Calculated properties

* tetragonal CsF4KMn [I4mm], constrained to the RbKMnF4 lattice: PBEsol mean distance to the closest neighbouring atom 2.258 angstrom, ⟨d⟩ from the Cs site to its 9 NNs 2.951 angstrom
* Cd2In3GaO8 [R-3m], +1.6% biaxial strain in the (0001) plane, other dimensions held: PBE mean distance to the closest neighbouring atom 2.144 angstrom, distance from oxygen to the closest atom in its first coordination shell 2.088 angstrom, largest O–ligand distance in the first coordination shell 2.268 angstrom
* Y6GaAlN8 [P3m1], on the lattice of In6GaAlN8: PBEsol mean distance to the closest neighbouring atom 1.980 angstrom, ⟨d⟩ from the Y site to its 4 NNs 2.172 angstrom
* tetragonal As2Ga3Sb [I-4m2], constrained to the Al3As2Sb lattice: PBEsol mean distance to the closest neighbouring atom 2.511 angstrom, ⟨d⟩ from the Ga site to its 4 NNs 2.532 angstrom
* wurtzite AlSb, -2.25% [0001] uniaxial strain, lateral dimensions fixed: r2SCAN mean distance to the closest neighbouring atom 2.649 angstrom, distance from antimony to the closest atom in its first coordination shell 2.649 angstrom, largest Sb–ligand distance in the first coordination shell 2.660 angstrom
* monoclinic HfSe2Te2Zr [P2/m], constrained to the HfPtSe2Te2 lattice: r2SCAN mean distance to the closest neighbouring atom 2.718 angstrom, ⟨d⟩ from the Zr site to its 6 NNs 2.745 angstrom
* TiTaTe4 [P-3m1], -4.5% uniaxial strain along [11-20], other dimensions held: PBE+D3(BJ) mean distance to the closest neighbouring atom 2.737 angstrom, distance from tellurium to the closest atom in its first coordination shell 2.709 angstrom, largest Te–ligand distance in the first coordination shell 2.787 angstrom
* Cl2P2VZr, free-standing 2D crystal: LDA mean distance to the closest neighbouring atom 2.401 angstrom, distance between the outermost atomic planes 3.115 angstrom, length of lattice vector a 3.368 angstrom, lattice constant b 5.909 angstrom, ⟨d⟩ from the P site to its 3 NNs 2.397 angstrom
* S4Se2VZr2, free-standing 2D crystal: PBE mean distance to the closest neighbouring atom 2.497 angstrom, distance between the outermost atomic planes 3.151 angstrom, length of lattice vector a 3.613 angstrom, lattice constant b 18.61 angstrom, ⟨d⟩ from the Zr site to its 6 NNs 2.614 angstrom
* orthorhombic Fe3Mo3Sn2 [Amm2], +2.4% [001] uniaxial strain, lateral dimensions fixed: PBEsol mean distance to the closest neighbouring atom 2.597 angstrom, distance from tin to the closest atom in its first coordination shell 2.756 angstrom, largest Sn–ligand distance in the first coordination shell 3.001 angstrom
* monoclinic IPSn [Cm], [010]–[001] shear strain: +3.38%: PBEsol mean distance to the closest neighbouring atom 2.693 angstrom, distance from tin to the closest atom in its first coordination shell 2.524 angstrom, largest Sn–ligand distance in the first coordination shell 2.621 angstrom
* GeSe, free-standing 2D crystal, biaxial in-plane strain ε = +0.5%: LDA mean distance to the closest neighbouring atom 2.488 angstrom, distance between the outermost atomic planes 2.612 angstrom, distance from germanium to the closest atom in its first coordination shell 2.488 angstrom, largest Ge–ligand distance in the first coordination shell 2.648 angstrom